r2SCAN+rVV10 predicts that CaY3Ag4 (space group P4/mmm) has an incompressibility of 66 GPa.